Pt3Cd2 (space group P-3m1, trigonal) | PET-MAD-S 1.6 (machine-learned potential) | K0 156 GPa
HfTiNi2Ge4 (space group P4mm, tetragonal) | PET-OMat-S (machine-learned potential) | K0 121 GPa
Al5P3Sb2 (space group R3m, rhombohedral) | DFT (PBEsol) | K0 70 GPa
Ca4Cd (space group I4/m, tetragonal) | DFT (PBEsol) | K0 22 GPa
AlIn3AsSb3 (space group Pmm2) | DFT (PBEsol) | K0 47 GPa
ZnIn2HfO6 (space group R3, rhombohedral) | DFT (PBEsol) | K0 162 GPa
AlIn2Se2S2 (space group C2/m, monoclinic) | DFT (PBEsol) | K0 54 GPa
HfPtNiSi2 (space group I-4m2, tetragonal) | GAM | K0 213 GPa
Rh2AgIn3 (space group P4/mmm, tetragonal) | DFT (PBEsol) | K0 127 GPa
TaCuPtPd (space group I-4m2, tetragonal) | SevenNet-0 (machine-learned potential) | K0 223 GPa
PbSi4GeC4 (space group Cm, monoclinic) | DFT (PBEsol) | K0 152 GPa
In2Ga2TeSe2S (space group Cm, monoclinic) | SevenNet-0+D3(BJ) (machine-learned potential) | K0 25 GPa